DFT results

Compound; System; Theory; Remark; Longitudinal in-plane stress along the cell's 5.05 Å side in an equally strained bulk crystal (tension taken as positive) [GPa]; Transverse in-plane stress in an equally strained bulk crystal (⊥ to the cell's 5.05 Å side, tension taken as positive) [GPa]; in-plane shear stress along the 5.05 Å cell axis (absolute value, bulk reference at the same strain) [GPa]
a free-standing (100) film of 8 cation layers cut from tetragonal (P42/nmc) ZrO2; indexed on a 3.6 × 3.6 × 5.2 Å cell, at -3% biaxial strain, bare; r²SCAN+rVV10; not checked against measurements; -11.88; -9.27; 0.05